Calculated properties

formula & symmetry & functional & energy of adsorption of COOH from the D4-corrected HSE06 hybrid functional [eV] & adsorption energy of COOH relative to that of HCOO at the HSE06-D4 level [eV] & energy of adsorption of HCOO from the D4-corrected HSE06 hybrid functional [eV] \\
\hline
(130) Ca$_{2}$Ni$_{7}$P$_{4}$ surface & Pmn2$_{1}$ & the study of adsorption in HSE06+D4 (starting from r2SCAN's structures) & -2.24 & 0.46 & -2.70 \\